HfNbV2C4 in Cmmm, No. 65 was studied in TM, where its formation energy equals -0.60 eV/atom.
InAl2N3 in P3m1, No. 156 (+1% uniaxial strain along [0001]) was studied in r2SCAN-L, where its calculated smallest direct gap equals 1.224 eV.
Ca3Mg2Cu2As4 in P-3m1, No. 164 was studied in GGA-PBEsol, where its bulk modulus equals 62 GPa.
SrMg2PAs in P3m1, No. 156 was studied in PET-OMat-S (machine-learned potential), where its bulk modulus equals 50 GPa.